First-principles data

| Crystal | Symmetry | Method | Remark | ΔE_mix vs. Cmcm La3NbO7 and Cmcm Lu3NbO7 [meV atom⁻¹] |
|---|---|---|---|---|
| LaLu5Nb2O14 | C2/m | HSE06 | doubtful: the cell and its end members may not have kept one structure | -22.75 |
| La2LuNbO7 | Ama2 | HSE06 | doubtful: the cell and its end members may not have kept one structure | -17.59 |
| LaLu2NbO7 | Cmcm | PBEsol | doubtful: the cell and its end members may not have kept one structure | -39.73 |